Computed values

Compound; Symmetry; System; Method; Remark; Hole effective mass (harmonic mean over directions) [m_e]
Ca3SnF2; Cmcm; at 0.5 GPa; SG4; doubtful; 0.530